Simulation summary

With PBEsol, we obtain for tetragonal Al1 Mg2 Na1 Te4 (I-42m, no. 121) (at a pressure of 1.5 GPa) a wavenumber of the lowest-lying optical phonon at the Brillouin zone centre (negative if imaginary) of 35.37 cm-1, an average ε∞ of 5.948, an orientationally averaged refractive index in the long-wavelength limit of 2.439 and a birefringence Δn (ne − no) of -0.028.